Calculated properties

We ran PET-OMat-S (machine-learned potential) on AgYS2 (space group I41/amd) and found that its E$_{form}$ is -1.33 eV atom⁻¹.
We ran PET-OMat-S (machine-learned potential) on K$_{2}$Na$_{2}$HfTe$_{4}$ (space group #21) and found that its mean atomic volume is 43.5 A^3/atom.